r2SCAN+rVV10 gives a self-trapped hole (STH) in monoclinic TeSe5 in C2, #5 (remark: no self-trapped carrier was found) a self-trapping energy of 0.00 eV. r2SCAN+rVV10 gives a self-trapped hole (STH) in orthorhombic BiO(IO3) in Pca21, #29 a self-trapping energy of 0.35 eV, a level energy relative to the VBM (E − E_VBM) of 0.95 eV, a distortion energy E_dist of 0.60 eV and a hopping activation energy Ea of 0.08 eV. r2SCAN gives electron self-trapping in chalcopyrite CuGaS2 (remark: no self-trapped carrier was found) a self-trapping energy of 0.00 eV. r2SCAN predicts that a self-trapped hole in BiRhSe in P213 (remark: no self-trapped carrier was found) has a self-trapping energy of 0.00 eV. r2SCAN gives a self-trapped hole in orthorhombic MgGeN2 in Pna21 a self-trapping energy of 0.04 eV, a level energy relative to the VBM (E − E_VBM) of 0.59 eV and a distortion energy E_dist of 0.55 eV. r2SCAN predicts that a self-trapped hole (STH) in ordered inverse spinel Zn2TiO4 has a self-trapping energy of 0.47 eV, a level energy relative to the VBM (E − E_VBM) of 1.29 eV, a distortion energy E_dist of 0.82 eV and a hopping activation energy Ea of 0.19 eV. r2SCAN+rVV10 gives a self-trapped hole in WMoS4 in P-3m1 (remark: no self-trapped carrier was found) a self-trapping energy of 0.00 eV. r2SCAN predicts that a self-trapped hole (STH) in orthorhombic CaGa2Se4 (calcium gallium selenide) in Fddd, #70 (remark: no self-trapped carrier was found) has a self-trapping energy of 0.00 eV. r2SCAN gives a self-trapped electron in Ca3SiO in Pnma (remark: no self-trapped carrier was found) a self-trapping energy of 0.00 eV. r2SCAN gives a self-trapped hole (STH) in cubic perovskite SrSiO3 a self-trapping energy of 0.32 eV, a level energy relative to the VBM (E − E_VBM) of 1.36 eV, a distortion energy E_dist of 1.04 eV and a hopping activation energy Ea of 0.06 eV. r2SCAN+rVV10 predicts that electron self-trapping in orthorhombic ordered Hg0.25Zn0.75Se in Pmn21, #31 (remark: no self-trapped carrier was found) has a self-trapping energy of 0.00 eV. r2SCAN+rVV10 predicts that electron self-trapping in triclinic C12H12CdCl2N2O2 in P-1, #2 (remark: the carrier may be free) has a self-trapping energy of 0.17 eV.